Simulation summary

rev-vdW-DF2//r²SCAN+rVV10 run on Si(001)-(2×1):H surface with SB steps of the rebonded type, bare only at the reaction site, reaction SiHCl3(g) → SiHCl2* + Cl* (dissociative adsorption) at two neighbouring rebonded atoms at a step's foot (bare Ge and bare Ge), 4.73 nm² slab cell (remark: r2SCAN+rVV10 missed its lab check on barriers) finished: Ea from the adsorbed state = 0.10 eV, relative energy of the transition state (zero = separated reactants) = -0.32 eV, activation energy of the reverse reaction = 1.44 eV, overall energy barrier (largest rise from any state to a later one) = 0.10 eV
rev-vdW-DF2//r²SCAN+rVV10 run on F-terminated m-ZrO₂(-111) (18.0 F nm⁻²), ligand transfer F* + Sn(acac)2 → acac* + SnF(acac), which hands acac to a top Zr atom (originally bonded to 5 F and 3 O), lateral cell area of 1.33 nm² (remark: r2SCAN+rVV10 missed its lab check on barriers; a lower path may exist; the saddle covers only part of the step; the starting site has a lower form; the surface is metastable, as it has a lower form) finished: Ea from the adsorbed state = 0.16 eV, apparent activation barrier relative to the separated reactants = -0.42 eV, Ea,rev (from the adsorbed products) = 1.38 eV, overall activation energy with desorption included, taken as the largest climb from any state to a later one = 1.22 eV